{"formula": "diffusion of the interstitial B along the Σ7 (321)[-111] symmetric tilt grain boundary in CsCl-type RuAl", "xc": "RPBE", "remark": "not checked against measurements", "activation energy for migration along [-111] [eV]": 0.96, "activation energy for migration along [1-45] [eV]": 2.38, "lowest-direction migration energy relative to bulk [eV]": -0.34, "migration barrier in the easiest direction minus the bulk's, plus the segregation energy [eV]": -1.65}
{"formula": "cubic ruthenium monosilicide", "sg": "Pm-3m", "case": "In_i diffusion", "xc": "PBEsol on r2SCAN geometries", "remark": "not checked against measurements", "E_m (3D) [eV]": 3.13, "formation energy of the highest transition state for In migration, referenced to bulk In [eV]": 11.23}
{"formula": "cubic RuTi intermetallic", "sg": "Pm-3m", "case": "La diffusion by exchange with a vacancy, from substitutional La on the Ru sublattice plus an Ru vacancy, the most stable pair having La on an Ti site", "xc": "PBEsol on r2SCAN geometries", "remark": "not checked against measurements; a structure wasn't relaxed in its final electronic state; an upper bound; activation energies built on it missed their lab check", "E_m (3D) [eV]": 4.57, "peak energy of the highest impurity–vacancy exchange step, measured from the most strongly bound impurity–vacancy pair [eV]": 2.54}
{"formula": "cubic platinum dialuminide", "sg": "Fm-3m", "case": "Mo diffusion by exchange with a vacancy, Al-site substitutional–vacancy pair, vacancy also on the Al site", "xc": "optB86b-vdW on r2SCAN geometries", "remark": "not checked against measurements; activation energies built on it missed their lab check", "E_m (3D) [eV]": 1.49, "peak energy of the highest impurity–vacancy exchange step, measured from the most strongly bound impurity–vacancy pair [eV]": 1.49}
{"formula": "cubic wolfram", "sg": "Pm-3n", "case": "Au diffusion by exchange with a vacancy, W-site substitutional–vacancy pair, vacancy also on the W site", "xc": "PBEsol on r2SCAN geometries", "remark": "not checked against measurements", "E_m (3D) [eV]": 3.40, "peak energy of the highest impurity–vacancy exchange step, measured from the most strongly bound impurity–vacancy pair [eV]": 2.26, "solute–vacancy binding energy (positive = attractive) [eV]": 0.49}
{"formula": "ScAl", "sg": "Pm-3m", "case": "Ca migration by the vacancy mechanism, starting from Ca on Al's site and a vacancy of Al, whose lowest pair has Ca moved to Sc's site", "xc": "RPBE on r2SCAN geometries", "remark": "not checked against measurements; the whole cell distorts, so it may depend on the cell's size; an upper bound; activation energies built on it missed their lab check", "E_m (3D) [eV]": 2.75, "peak energy of the highest impurity–vacancy exchange step, measured from the most strongly bound impurity–vacancy pair [eV]": 0.65}
{"formula": "tetragonal moly disilicide", "sg": "I4/mmm", "case": "Rh diffusion by exchange with a vacancy, from substitutional Rh on the Si sublattice plus an Si vacancy, the most stable pair having Rh on an Mo site", "xc": "PBEsol on r2SCAN geometries", "remark": "not checked against measurements; an upper bound; activation energies built on it missed their lab check", "activation energy for migration within the (001) plane [eV]": 1.24, "upper-bound activation energy for migration in three dimensions [eV]": 3.24}
{"formula": "diffusion of the pair of substitutional Sn and a vacancy on Si sites along the coincidence interface of tetragonal MoSi2(110) with Ti-terminated TiN(111)", "case": "4:9 lattice match, 0.1° rotation, strains of 0.9% and 0.6% in TiN", "xc": "r2SCAN", "remark": "this method missed its lab check; an idealized interface", "activation energy for migration along [-111] [eV]": 2.65, "in-plane migration barrier perpendicular to [-111] [eV]": 2.65, "lowest-direction migration energy relative to bulk [eV]": 1.80}